Calculated properties

| compound | case | method | result |
|---|---|---|---|
| gaseous Ir(SiH3)(CO)3 | name: tricarbonyl(silyl)iridium | ωB97X-D3(BJ) | Ir partial atomic charge (Hirshfeld) -0.07 e; Hirshfeld charge of the silyl group -0.09 e; lowest net charge of one carbonyl ligand from Hirshfeld population analysis 0.03 e; highest Hirshfeld charge on any carbonyl ligand 0.07 e |
| gaseous Ir(allyl)(CO)2 | name: (allyl)dicarbonyliridium | ωB97X-D3(BJ) | Ir partial atomic charge (Hirshfeld) 0.00 e; net Hirshfeld charge on the allyl ligand 0.02 e; net charge on each carbonyl ligand from Hirshfeld population analysis -0.01 e |
| gaseous Ir(Me-amd)(C2H4)⁺ | doublet, cation of: (N,N'-dimethylacetamidinato)(ethylene)iridium | ωB97X-D3(BJ) | Ir partial atomic charge (Hirshfeld) 0.39 e; Hirshfeld charge on the N,N'-dimethylacetamidinato ligand 0.48 e; stockholder (Hirshfeld) charge on the coordinated ethene 0.13 e; net Hirshfeld spin population at the Ir site 0.67; Hirshfeld spin population on the N,N'-dimethylacetamidinato ligand 0.33; Hirshfeld spin population on the ethylene ligand 0.00 |
| gaseous IrF5⁺ | quartet, cation of: iridium pentafluoride | ωB97X-D3(BJ) | Ir partial atomic charge (Hirshfeld) 1.11 e; least positive Hirshfeld charge at a single F center -0.04 e; most positive Hirshfeld charge on a single F atom 0.04 e; net Hirshfeld spin population at the Ir site 1.72; lowest Hirshfeld spin population (N_α − N_β) on one F atom 0.16; maximum Hirshfeld N_α − N_β on one F atom 0.28 |